HSE06 gives VSn₂PtSe₈ (P3m1) (uniaxially strained by +0.8% along [0001]) a theoretical band gap of 0.0 eV. HSE06 gives W5Nb (P4/mmm) a theoretical band gap of 0.0 eV. DSH gives KRbLa₂O₄ (P6̄m2) a theoretical band gap of 6.5 eV. OFR2 predicts that LiTaS₃ (Pnma) ((010) biaxial strain, ε = +3%) has a theoretical band gap of 1.0 eV. HSE03 gives FeAu2In (Pmmm) (+3% uniaxial strain along [100], other dimensions held) a theoretical band gap of 0.0 eV. sX-LDA gives AgAuN₂O₆ (P2) (8 GPa) a theoretical band gap of 2.7 eV. LDA (VWN) predicts that TiZnMg₂ (P4/mmm) has a theoretical band gap of 0.0 eV. TASK predicts that C₇H₄BrNS (P2₁) (1.5 GPa) has a theoretical band gap of 2.9 eV. PBEsol predicts that Ba4NiP (P2/m) (on the lattice of Ba4PtP) has a theoretical band gap of 0.0 eV. LDA predicts that Sr₂CoAl (R3m) (same cell size and shape as Sr₂PdAl) has a theoretical band gap of 0.0 eV. HSE06 gives Ir₅Ni₃ (I4̄m2) ((001) biaxial strain, ε = -0.8%) a theoretical band gap of 0.0 eV. LDA predicts that Ag2ZnSiSe2Te2 (C2) (on the lattice of Ag2CdSiSe2Te2) (remark: doubtful: the gap is so narrow that the bands may be crossed or inverted) has a theoretical band gap of 0.0 eV. rVV10 gives C₆FI₂N₃O₆ (C2) (same cell size and shape as C₆HI₂N₃O₆) a theoretical band gap of 1.6 eV. TPSSh predicts that HgN₆ (P2₁/c) has a theoretical band gap of 3.3 eV. LDA gives C24H15PF6O8S8 (P-1) (remark: doubtful: the gap is so narrow that the bands may be crossed or inverted) a theoretical band gap of 0.1 eV. LDA gives Hf₆GeSi (Pm3̄) a theoretical band gap of 0.0 eV. LDA (VWN) predicts that hcp Cu has a theoretical band gap of 0.0 eV. Experiment gives Cu (phase not stated) a band gap of 0 eV (a metal, no gap). HSE06 gives LaGa₂ (Fd3̄m) a theoretical band gap of 0.0 eV. When LaGa2 (P6/mmm) is measured, the band gap is 0 eV (a metal, no gap). LDA gives Sc₂Ge₂O₇ (C2/c) a theoretical band gap of 4.3 eV. HSE06 predicts that Ba₅In (P4/mmm) (uniaxially strained by +2% along [100]) has a theoretical band gap of 0.0 eV. HSE06 gives Fe₅Co₃ (I4/mmm) a theoretical band gap of 0.0 eV. r2SCAN+rVV10 gives Ga₃B₄N₄P₃ (R3m) a theoretical band gap of 0.0 eV. HSE03 gives In₂Al₂PAs₃ (Cmm2) ((001) biaxial strain, ε = +3%) a theoretical band gap of 1.4 eV. DSH gives C₆H₅ClN₂ (P1̄) a theoretical band gap of 5.3 eV.